Simulation summary

[GW (G0W0 from PBEsol)] Sn2O3 [C2/m], +2% biaxial strain in the (001) plane, other dimensions held: calculated band gap = 2.3 eV